Calculated properties

According to r2SCAN, the (100) surface of Ta-Pt-Ni-Cu compound TaPtNiCu [I-4m2, #119] (slab thickness = 5.7 Å) has an average DOS within approximately ±0.2 eV of the Fermi level of 0.901 states/eV per atom.
At the r2SCAN level, the (11-20) surface of La-Hg compound LaHg2 [P6/mmm, #191] (slab thickness = 10.0 Å) shows an average DOS within approximately ±0.2 eV of the Fermi level of 0.882 states/eV per atom.
According to HSE06, the (11-20) surface of palladium cobalt nickel germanide (PdCo2NiGe2) [P3m1, #156] (slab thickness = 8.0 Å) has an average DOS within approximately ±0.2 eV of the Fermi level of 0.286 states/eV per atom, a spin polarization near the Fermi level of -4.03 % and a maximum local spin moment of 1.933 μB.
At the r2SCAN level, C2 Ge1 Nb4 Sb1(11-20) surface [P-6m2, #187] (slab thickness = 6.5 Å) (remark: doubtful) shows an average DOS within approximately ±0.2 eV of the Fermi level of 0.517 states/eV per atom.
At the r2SCAN level, the (110) surface of Y-Nb-Ru compound Y3NbRu4 [P4/mmm, #123] (slab thickness = 9.3 Å) shows an average DOS within approximately ±0.2 eV of the Fermi level of 0.778 states/eV per atom.
According to PBEsol, strontium osmium oxide (SrOsO3) [C2/m, #12] has an average DOS within approximately ±0.2 eV of the Fermi level of 0.315 states/eV per atom, an isotropic shear modulus μ (Hill approximation) of 41.03 GPa, a modulus of elasticity (Hill average) of 107.2 GPa, a ν_H of 0.307, a polycrystalline longitudinal sound velocity of 4.527 km/s and a transverse wave speed c_T in a polycrystalline solid of 2.390 km/s.
At the r2SCAN level, a slab model of the (110) surface of Hg-Tl compound HgTl (about 11 Å thick, with magnesium in place of the outermost mercury) (remark: doubtful) shows an average DOS within approximately ±0.2 eV of the Fermi level of 0.475 states/eV per atom.
According to r2SCAN, potassium tungsten sulfide (K3WS4) [I-43m, #217] has an average DOS within approximately ±0.2 eV of the Fermi level of 0.690 states/eV per atom.
According to r2SCAN, the Zr-Ti-Rh compound Zr2TiRh3 [Immm, #71] has an average DOS within approximately ±0.2 eV of the Fermi level of 0.437 states/eV per atom.
According to PBEsol, terbium diboride(10-11) surface [P6/mmm, #191] (slab thickness = 9.0 Å) has an average DOS within approximately ±0.2 eV of the Fermi level of 1.903 states/eV per atom, a spin polarization near the Fermi level of -82.30 % and a maximum local spin moment of 6.023 μB.
According to rev-vdW-DF2, the (110) surface of Sr-Mg compound SrMg4 [I4/m, #87] (slab thickness = 20.3 Å) has an average DOS within approximately ±0.2 eV of the Fermi level of 0.595 states/eV per atom.
According to AM05, a (100) film of YMn2GeSi (about 8 Å thick, with Cr for the outermost Mn) has an average DOS within approximately ±0.2 eV of the Fermi level of 0.635 states/eV per atom, a spin polarization near the Fermi level of -25.24 % and a maximum local spin moment of 3.036 μB.
According to PBEsol, the Ru-Ir-Ni compound Ru4Ir4Ni [I4/mmm, #139] has an average DOS within approximately ±0.2 eV of the Fermi level of 0.866 states/eV per atom, an isotropic shear modulus μ (Hill approximation) of 212.8 GPa, a modulus of elasticity (Hill average) of 530.1 GPa, an elastic modulus C11 of 656.2 GPa, an elastic modulus C12 of 162.8 GPa and an elastic modulus C13 of 230.5 GPa.
According to HSE06, the (100) surface of BaAl2Sn2 [P4/nmm] (10.1 Å film) has an average DOS within approximately ±0.2 eV of the Fermi level of 0.293 states/eV per atom.
At the r2SCAN+SOC level, the (010) surface of calcium yttrium hafnium arsenide (Ca3YHf2As6) [C2/m, #12] (slab thickness = 17.8 Å) shows an average DOS within approximately ±0.2 eV of the Fermi level of 0.337 states/eV per atom.
At the r2SCAN level, the (010) surface of titanium iron arsenide (Ti4Fe2As3) [Amm2, #38] (slab thickness = 5.5 Å) (remark: doubtful) shows an average DOS within approximately ±0.2 eV of the Fermi level of 0.679 states/eV per atom, a spin polarization near the Fermi level of -10.47 % and a maximum local spin moment of 3.033 μB.